Calculations on KNa3In2Al2 (space group No. 115) with PBE (remark: doubtful: it includes the strain energy of another functional's geometry) yield an energy of mixing from Na2InAl and K2InAl in the F-43m structure of 19.02 meV/atom.
Calculations on K3NaIn2Al2 (space group No. 115) with PBE (remark: doubtful: it includes the strain energy of another functional's geometry) yield an energy of mixing from Na2InAl and K2InAl in the F-43m structure of 14.88 meV/atom.